| formula | space group | case | theory | remark | result |
|---|---|---|---|---|---|
| CuInSiS₄ | I4̄ | Si monovacancy, at the defect's most favorable μ limit | r²SCAN with HSE06 band edges | further charges may be stable | formation energy at the VBM for charge state +2 0.89 eV; formation energy at the VBM for charge state +1 1.12 eV; formation energy at the VBM for charge state 0 1.75 eV; formation energy at the VBM for charge state -1 3.77 eV; formation energy at the VBM for charge state -2 5.40 eV; formation energy at the VBM for charge state -3 8.73 eV |
| HgBeS₂ | Pna2₁ | La substituting for Hg, at the defect's most favorable μ limit | r²SCAN with HSE06 band edges | further charges may be stable | formation energy at the VBM for charge state +1 0.01 eV; formation energy at the VBM for charge state -1 4.64 eV |
| SrYF₅ | C2/c | Li substituting for Sr, at the defect's most favorable μ limit | r²SCAN with HSE06 band edges | further charges may be stable | formation energy at the VBM for charge state +1 1.96 eV; formation energy at the VBM for charge state 0 1.25 eV; formation energy at the VBM for charge state -1 3.73 eV |
| Al₄CO₄ | Cmc2₁ | C on the Al site, Wyckoff site 8b, x = 0.23, y = 0.34, z = 0.79, growth conditions minimizing the defect formation energy | r²SCAN with HSE06 band edges | - | formation energy at the VBM for charge state +1 4.54 eV; formation energy at the VBM for charge state 0 7.33 eV; formation energy at the VBM for charge state -1 10.42 eV; formation energy at the VBM for charge state -2 15.28 eV |
| wurtzite InSb | - | C substituting for Sb, at the defect's most favorable μ limit | r²SCAN+rVV10 with HSE06 band edges | - | formation energy at the VBM for charge state 0 2.97 eV; formation energy at the VBM for charge state -1 3.00 eV |
| CuInSeS | Cc | Tb substituting for In, at the defect's most favorable μ limit | r²SCAN with HSE06 band edges | - | formation energy at the VBM for charge state 0 1.17 eV |
| Ba₂InGaO₅ | Imma | Ga monovacancy, at the defect's most favorable μ limit | r²SCAN with HSE06 band edges | - | formation energy at the VBM for charge state +3 2.83 eV; formation energy at the VBM for charge state +2 2.22 eV; formation energy at the VBM for charge state +1 2.12 eV; formation energy at the VBM for charge state 0 2.53 eV; formation energy at the VBM for charge state -2 5.23 eV; formation energy at the VBM for charge state -3 6.78 eV |
| BaSb₂O₆ | P3̄1m | Tb substituting for Ba, at the defect's most favorable μ limit | r²SCAN with HSE06 band edges | further charges may be stable | formation energy at the VBM for charge state +1 -1.90 eV; formation energy at the VBM for charge state -1 7.41 eV |